Computed values

formula; symmetry; method; CIELAB lightness L*; CIE a*; CIELAB b*; C*_ab
TiVNi6; P-6m2; DFT-r2SCAN; 84; 1; -2; 3
Cu6Zn8Ge; R-3; DFT-r2SCAN; 86; 1; 6; 6
Ag2Au8Ga; C2/m; DFT-r2SCAN; 88; 2; 20; 20
Ca2LaNi4In2; C2/m; DFT-r2SCAN; 79; 0.00; 2; 2
La2Ni3P; Fmmm; DFT-r2SCAN; 80; 1; 3; 4
SrAu3Ge; P4/nmm; DFT-r2SCAN; 82; -2; 7; 7
SrAuZn2Si; Imm2; DFT-r2SCAN; 80; -1; 2; 3
TiPtZn; P-62m; DFT-r2SCAN; 79; 1; 2; 3
Fe2Ge; P-3m1; DFT-r2SCAN; 81; -5; 8; 9
B19 MoIr; -; DFT-r2SCAN; 80; -1; -4; 4
Ca2Pd3Ga5; Ibam; DFT-r2SCAN; 82; 1; 10; 10
Ti4RhIr2; R-3m; DFT-r2SCAN; 75; 3; -2; 4
Mg3GaSn2; C2/c; DFT-r2SCAN; 90; 0.00; -2; 2
Sc2Cu6Al; P-3m1; DFT-r2SCAN; 83; 3; 16; 16
Sc3AgAu2; P-3m1; DFT-r2SCAN; 64; 16; 2; 16
SrPdCu4; F-43m; DFT-r2SCAN; 80; 3; 3; 4
LaRh2GaP; P4/nmm; DFT-r2SCAN; 72; 4; -2; 4
BaZn2In2; I4/mmm; DFT-r2SCAN; 79; 5; -2; 5
ZnGa4Sn; P6/mmm; DFT-r2SCAN; 96; 1; 0.00; 1
NbPdCu; I4mm; DFT-r2SCAN; 83; 2; 8; 9
LaScPt2Sn2; P-3m1; DFT-r2SCAN; 73; -2; 1; 2
BaZnSi; P6_3/mmc; DFT-r2SCAN; 65; 6; -1; 6
Rh3In3Sn; R-3m; DFT-r2SCAN; 76; -3; 10; 11
SrIr2Zn9; I4_1/amd; DFT-r2SCAN; 80; 2; -1; 2
Sc3RuPt2; P4/mmm; DFT-r2SCAN; 74; 9; 9; 13
Sc3Ir5Si2; P4/mbm; DFT-r2SCAN; 76; 9; 5; 10
Sr3Rh4Sb4; I-43m; DFT-r2SCAN; 72; -1; 2; 2
La2NiGa3; Cm; DFT-r2SCAN; 78; 0.00; -1; 1
Pd2CuIn; P4/mmm; DFT-r2SCAN; 82; 0.00; 4; 4
Nd2Al3Ge4; Cmce; DFT-r2SCAN; 83; 0.00; 1; 1
Sc5CN4; I4/m; DFT-r2SCAN; 60; 2; 4; 5
SnIr2Te6; C2/m; r²SCAN+rVV10; 75; 0.00; -3; 3